Calculated properties

r2SCAN run on NbN (niobium mononitride) (space group Fm3̄m), in compression along [111], other stresses relaxed (remark: in r2SCAN the structure is unstable, or nearly so, even before it's strained) finished: distance between the Nb-N neighbours that the load stretches most (at 0% compressive strain) = 2.206 Å, distance between the Nb-N neighbours that the load stretches most (at 0.8% compressive strain) = 2.205 Å, distance between the Nb-N neighbours that the load stretches most (at 2% compressive strain) = 2.203 Å, distance between the Nb-N neighbours that the load stretches most (at 4% compressive strain) = 2.200 Å, distance between the Nb-N neighbours that the load stretches most (at 6% compressive strain) = 2.197 Å, distance between the Nb-N neighbours that the load stretches most (at 8% compressive strain) = 2.196 Å